Calculated properties

amorphous InGaZnO4 of low density (5.53 g/cm³), In atom (bonded to 6 O at 2.11 to 2.25 Å), defect-free, quenched sample 7
functional: LAK on r²SCAN geometries
remark: such values missed their lab check, which had only other elements; a learned potential made the glass
¹¹⁵In NMR quadrupolar coupling parameter C_Q: -109 MHz